trigonal Lu<sub>2</sub>CCl<sub>2</sub> (space group P3m1, No. 156)
functional: r2SCAN+rVV10
remark: or more
electron mass in the heaviest direction: 50 mₑ
hole mass in the heaviest direction: 50 mₑ

orthorhombic Ca<sub>3</sub>GeSe<sub>4</sub> (space group Pmn2<sub>1</sub>, No. 31)
functional: r2SCAN+rVV10
remark: or more
electron mass in the heaviest direction: 50 mₑ
hole mass in the heaviest direction: 50 mₑ

Sr2TaO3N (space group Immm)
functional: a calculation of effective masses (r2SCAN on HSE06's structure, without spin-orbit coupling)
remark: or more
electron mass in the heaviest direction: 50 mₑ

orthorhombic NbNS (space group Pmmn, No. 59)
functional: r²SCAN
remark: or more
electron mass in the heaviest direction: 50 mₑ

tetragonal Mg<sub>3</sub>ScO<sub>3</sub>N (space group P4/mmm, No. 123)
functional: a calculation of effective masses (r2SCAN on HSE06's structure, without spin-orbit coupling)
remark: or more
electron mass in the heaviest direction: 50 mₑ
hole mass in the heaviest direction: 50 mₑ

WMoO6 (space group P4mm)
functional: r2SCAN+D4
remark: or more
electron mass in the heaviest direction: 50 mₑ
hole mass in the heaviest direction: 50 mₑ

CuSnTaS5 (space group P21/m)
functional: r²SCAN
remark: or more
electron mass in the heaviest direction: 50 mₑ
hole mass in the heaviest direction: 50 mₑ

monoclinic BaSnV<sub>2</sub>O<sub>8</sub> (space group C2/m, No. 12)
functional: r²SCAN
remark: or more
electron mass in the heaviest direction: 50 mₑ

monoclinic RbAuI<sub>3</sub> (space group C2/m, No. 12)
functional: r2SCAN+rVV10
remark: or more
electron mass in the heaviest direction: 50 mₑ

MoSeS (space group P-6m2)
functional: r2SCAN+D4
remark: or more
electron mass in the heaviest direction: 50 mₑ

orthorhombic NaPbLaSe<sub>3</sub> (space group Cmcm, No. 63)
functional: a calculation of effective masses (r2SCAN on HSE06's structure, without spin-orbit coupling)
remark: or more
electron mass in the heaviest direction: 50 mₑ

tetragonal AgAuCl<sub>4</sub> (silver tetrachloroaurate) (space group I-4, No. 82)
functional: r²SCAN
remark: or more
electron mass in the heaviest direction: 50 mₑ
greatest mass of either carrier in any direction in r2SCAN: 50 mₑ

trigonal GeMoAsTe<sub>2</sub> (space group P-3m1, No. 164)
functional: r²SCAN
remark: or more
electron mass in the heaviest direction: 50 mₑ
hole mass in the heaviest direction: 50 mₑ

GaSbCl (space group P-3m1)
functional: r2SCAN+rVV10
remark: or more
electron mass in the heaviest direction: 50 mₑ

orthorhombic TlBiMo<sub>2</sub>O<sub>8</sub> (space group I222, No. 23)
functional: r²SCAN
remark: or more
electron mass in the heaviest direction: 50 mₑ
hole mass in the heaviest direction: 50 mₑ

tetragonal Ca<sub>2</sub>InTa<sub>3</sub>O<sub>10</sub> (space group P4/mmm, No. 123)
functional: r²SCAN
remark: or more
electron mass in the heaviest direction: 50 mₑ
hole mass in the heaviest direction: 50 mₑ